Calculated properties

| crystal | system | method | remark | result |
|---|---|---|---|---|
| H2S on unpassivated TiN(100) | not dissociated, surface concentration 0.86E14 cm-2 | r2SCAN+rVV10 | the program warned about an electronic state | net Bader charge on the adsorbate 0.00 e; work function change on adsorption -0.23 eV |
| amorphous In-Ga-Zn oxide (In:Ga:Zn = 3:1:1) | O atom (bonded to 2 In, 1 Ga and 1 Zn; 3.53 Å from the defect) at an O vacancy (charge 0; the missing O was bonded to 3 In; nearest metals In at 1.7 Å, In at 2.0 Å, In at 2.6 Å, Zn at 3.3 Å and In at 3.6 Å) | HSE06 on r2SCAN geometries | such values missed their lab check; a learned potential made the glass | quadrupole coupling C_Q of ¹⁷O 2.82 MHz |
| a Si dangling bond (backed by two Si and one O) near the interface of HfO2/SiO2 on Si(001) (model 2) | 0.6 Å into the Si from interface 1, the upper (001) face of Si against SiO2, Fermi level at the VBM of Si, against H2 molecules | HISS | one site in one model; not checked against measurements | formation energy from the H-passivated site (charge +1) 1.09 eV; formation energy from the H-passivated site (charge 0) 1.45 eV; formation energy from the H-passivated site (charge -1) 2.90 eV |
| polar orthorhombic ZrO2 (space group Pca2_1) with 6.25% of the cations replaced by La and 6.25% by Nb | 0 GPa, one Zr28La2Nb2O64 quasirandom supercell, lowest of the unconstrained ferroelectric switching paths found, 32 formula units | HSE06 on r2SCAN+rVV10 geometries | - | calculated band gap (at the transition state) 4.82 eV |